Computed values

## free-standing wurtzite (P6_3mc) AlN(112̄0) slab with 10 cation layers, 1 HCl(ads) per side per cell, cell area 27 Å²
r2SCAN+rVV10 results
remark: not checked against measurements
average bond length in cation layer 1 from the surface (averaged over both surfaces): 1.888 Å
average bond length in cation layer 2 from the surface (averaged over both surfaces): 1.878 Å
average bond length in cation layer 3 from the surface (averaged over both surfaces): 1.892 Å
average bond length in cation layer 4 from the surface (averaged over both surfaces): 1.887 Å
average bond length in cation layer 5 from the surface (averaged over both surfaces): 1.888 Å

## isolated slab with 12 metal-atom layers built from bulk ferroelectric Pca21 ZrO₂ in the (001) orientation, polarization along c, 1 F⁻ adsorbed on the positive surface and 1 O replaced by F on the negative surface per 27 Å² cell
r2SCAN+rVV10 results
remark: not checked against measurements
⟨d_bond⟩ in cation layer 1 from the P+ face: 2.077 Å
⟨d_bond⟩ in cation layer 2 from the P+ face: 2.158 Å
⟨d_bond⟩ in cation layer 3 from the P+ face: 2.150 Å
⟨d_bond⟩ in cation layer 4 from the P+ face: 2.150 Å
⟨d_bond⟩ in cation layer 5 from the P+ face: 2.149 Å
⟨d_bond⟩ in cation layer 6 from the P+ face: 2.149 Å

## isolated slab with 8 metal-atom layers built from bulk ferroelectric Pca21 HfO₂ in the (001) orientation, 2 adsorbed H₂O per face in a 26 Å² cell, negative face given 1 H⁺ taken from the positive face, polar direction c
r2SCAN+rVV10 results
remark: not checked against measurements
⟨d_bond⟩ in cation layer 1 from the P+ face: 2.128 Å
⟨d_bond⟩ in cation layer 2 from the P+ face: 2.132 Å
⟨d_bond⟩ in cation layer 3 from the P+ face: 2.131 Å
⟨d_bond⟩ in cation layer 4 from the P+ face: 2.131 Å
⟨d_bond⟩ in cation layer 5 from the P+ face: 2.131 Å
⟨d_bond⟩ in cation layer 6 from the P+ face: 2.130 Å

## freestanding Hf₀.₅Zr₀.₅O₂ membrane with (111) faces and 2 cation layers, derived from the monoclinic P21/c polymorph, Hf and Zr ordered on alternating planes, unpassivated
r2SCAN+rVV10 results
remark: not checked against measurements
average bond length in cation layer 1 from the surface (averaged over both surfaces): 2.104 Å

## unsupported (110) slab of rutile SnO₂ (space group P42/mnm) containing 5 cation layers, pristine surface
r2SCAN+rVV10 results
remark: not checked against measurements
average bond length in cation layer 1 from the surface (averaged over both surfaces): 2.050 Å
average bond length in cation layer 2 from the surface (averaged over both surfaces): 2.061 Å
average bond length in cation layer 3 from the surface (averaged over both surfaces): 2.061 Å

## unsupported (101) slab of rutile TiO₂ (space group P42/mnm) containing 6 cation layers, 2×1 slab, 2 NH replacing as many O per surface per 50 Å² cell
r2SCAN+rVV10 results
remark: not checked against measurements
average bond length in cation layer 1 from the surface (averaged over both surfaces): 1.909 Å
average bond length in cation layer 2 from the surface (averaged over both surfaces): 1.926 Å
average bond length in cation layer 3 from the surface (averaged over both surfaces): 1.947 Å

## a free-standing (10-10) film of 9 cation layers cut from α (corundum, R-3c) Al2O3, indexed on a 4.8 × 4.8 × 13.0 Å cell, bare
r2SCAN+rVV10 results
remark: not checked against measurements
average bond length in cation layer 1 from the surface (averaged over both surfaces): 1.806 Å
average bond length in cation layer 2 from the surface (averaged over both surfaces): 1.876 Å
average bond length in cation layer 3 from the surface (averaged over both surfaces): 1.889 Å
average bond length in cation layer 4 from the surface (averaged over both surfaces): 1.897 Å
average bond length in cation layer 5 from the surface (averaged over both surfaces): 1.904 Å

## unsupported (100) slab of rutile GeO₂ (space group P42/mnm) containing 6 cation layers, pristine surface
r2SCAN+rVV10 results
remark: not checked against measurements
average bond length in cation layer 1 from the surface (averaged over both surfaces): 1.861 Å
average bond length in cation layer 2 from the surface (averaged over both surfaces): 1.885 Å
average bond length in cation layer 3 from the surface (averaged over both surfaces): 1.888 Å